[r²SCAN+rVV10] HCl/m-HfO2(-111) at a coverage of 10.7 HCl per nm², starting from the clean surface, periodic surface cell, 1.31 nm² in area (remark: a rebuilt layer, which a real surface needn't reach; from a provisional projection): mean ICOHP for Cl-Hf pairs where the added Cl binds to 1 Hf = -4.63 eV, ICOBI bond index of the Cl–Hf bonds, averaged over added Cl with Hf coordination number 1 = 0.76